DFT results

Task: estimate the r2SCAN+rVV10 result for YCrNbO7 (R3m, no. 160).
Answer: average volume per atom 15.9 A^3/atom

Task: estimate the r2SCAN+rVV10 result for MgSnSe (P4/nmm, no. 129).
Answer: ΔH_f -0.91 eV/atom